DFT results

Compound	Symmetry	Case	Functional	Remark	Result
monoclinic CaMgAsO<sub>4</sub>F	C2/c	-	PBEsol+D3(BJ)	doubtful: it includes the strain energy of another functional's geometry	energy of formation -2.61 eV/atom
trigonal SnGe	P3m1	-	AM05	without LO-TO splitting	top optical phonon 248 cm-1
tetragonal ScNi<sub>2</sub>Ge<sub>2</sub>	I4/mmm	-	SevenNet-0 (machine-learned potential)	-	bulk modulus 128 GPa
tetragonal Zn<sub>4</sub>S<sub>2</sub>SeTe	I-42m	-	DFT-PBEsol	-	lowest optical phonon at the zone centre (negative if imaginary) 72.14 cm⁻¹
orthorhombic TiTaRuAl	Pmmm	-	DFT-PBEsol	-	energy of formation -0.36 eV/atom
InGa5ScSb7	R3m	on the lattice of InGa5AlSb7	DFT-r2SCAN	without LO-TO splitting	top optical phonon 266 cm-1
SrSnWO6	P312	-	DFT (LDA)	doubtful: it includes the strain energy of another functional's geometry	energy of formation -2.57 eV/atom
monoclinic ZnC<sub>4</sub>H<sub>4</sub>S<sub>4</sub>	C2	-	DFT-r2SCAN	-	static permittivity 4.5
monoclinic Ga<sub>3</sub>AlP<sub>3</sub>Sb	Cm	-	SevenNet-l3i5 (machine-learned potential)	-	energy of formation -0.37 eV/atom
trigonal MgZn<sub>3</sub>S<sub>4</sub>	P3m1	-	PET-OMat-S (machine-learned potential)	-	energy of formation -0.96 eV/atom
orthorhombic LuTaO<sub>4</sub>	Cmcm	at the lattice parameters of LuVO<sub>4</sub>	DFT-r2SCAN	without LO-TO splitting	top optical phonon 925 cm-1
hexagonal Zr<sub>2</sub>PtPdGe<sub>2</sub>	P-6m2	-	PET-OMAD-S (machine-learned potential)	-	elastic constant C44 57.63 GPa; Poisson's ratio (Hill average) 0.341; longitudinal speed of sound in a polycrystal 4.547 km/s; transverse speed of sound in a polycrystal 2.234 km/s; elastic Debye temperature 291.1 K
trigonal MgAu<sub>2</sub>ZnAl	P3m1	-	PET-MAD-S 1.6 (machine-learned potential)	-	elastic constant C44 19.63 GPa; Poisson's ratio (Hill average) 0.338; longitudinal speed of sound in a polycrystal 3.854 km/s; transverse speed of sound in a polycrystal 1.908 km/s; elastic Debye temperature 243.1 K
tetragonal LuZnAsO	P4/nmm	-	DFT-PBEsol	-	elastic constant C13 44.19 GPa; elastic constant C33 126.6 GPa; elastic constant C44 22.01 GPa; Poisson's ratio (Hill average) 0.302; longitudinal speed of sound in a polycrystal 4.021 km/s; transverse speed of sound in a polycrystal 2.141 km/s
tetragonal Ru<sub>3</sub>Ni<sub>2</sub>Al<sub>5</sub>	P4/mmm	-	optB88-vdW	-	density of states within about 0.2 eV of the Fermi level 0.572 states/eV per atom
rhombohedral PdF<sub>3</sub>	R-3c	-	PBEsol+DMFT	-	calculated band gap 0.00 eV